When monoclinic thallium chromium vanadium oxide TlCrV3O8 (Cm) is calculated with r2SCAN+U, the theoretical smallest valence-to-conduction band separation at the same k-point is 0.85 eV.
When orthorhombic yttrium scandium oxide YSc4O (Cmcm) is calculated with DFT-r2SCAN, the London magnetic penetration depth of the defect-free crystal (r2SCAN plus any SOC correction) is 105 nm, the intrinsic coherence length ξ0 is 331 nm, the electron–phonon coupling constant times mean square phonon energy (r2SCAN, including any spin–orbit correction) is 180 meV² and the α²F-weighted log-average phonon energy from r2SCAN, including any correction for SOC is 15.7 meV.